crystal, symmetry, case, functional, remark, result
orthorhombic HfO2, "Pca2_1, orthorhombic", "silicon-carbon pair (Si_Hf–C_O), net charge -1, electron spin 1/2, host O site with 4 bonds to Hf averaging 2.18 Å, symmetry close to C1", HSE06, this charge is never the stable one; the electron may be partly the host's own, total net spin on carbon atoms 0.71 electrons; total net spin on hafnium atoms 0.11 electrons; total net spin on oxygen atoms 0.18 electrons; total net spin on silicon atoms 0.00 electrons
4H-SiC, P63mc, "Mg on Si's site next to Sc on Si's site, 4H polytype, charge -1, spin 1, on the hexagonal site of Si and the quasi-cubic site of Si, about C1 symmetry", r2SCAN on HSE06 geometries, the ground state is unsure, total net spin on carbon atoms 1.81 electrons; total net spin on magnesium atoms 0.07 electrons; total net spin on scandium atoms 0.08 electrons; total net spin on silicon atoms 0.04 electrons
ZrHfO4, "Pc, monoclinic", "strontium-carbon pair (Sr_Hf–C_O), polar orthorhombic phase, alternating Hf/Zr (001) layers, charge state +1, S = 1/2, O site coordinated by 2 Hf and 2 Zr (average distance 2.19 Å), approximately C1 symmetry", PBEsol on HSE06 geometries, this charge is never the stable one, total net spin on carbon atoms 0.51 electrons; total net spin on hafnium atoms 0.07 electrons; total net spin on oxygen atoms 0.30 electrons; total net spin on strontium atoms 0.00 electrons; total net spin on zirconium atoms 0.12 electrons
cubic C, "Fd-3m, cubic", "substitutional nickel (Ni_C), spin-3/2 center with charge -1 and near-T_d symmetry", r2SCAN on HSE06 geometries, -, total net spin on carbon atoms 1.67 electrons; total net spin on nickel atoms 1.33 electrons
β-Ga2O3, -, "germanium-carbon pair (Ge_Ga–C_O), charge state 0, S = 1/2, at the Ga site coordinated by 4 O (mean bond length 1.84 Å) and the O site coordinated by 3 Ga (mean bond length 1.87 Å), approximately C1 symmetry", DD-PBE0 on HSE06 geometries, -, total net spin on carbon atoms 0.81 electrons; total net spin on gallium atoms 0.01 electrons; total net spin on germanium atoms 0.02 electrons; total net spin on oxygen atoms 0.16 electrons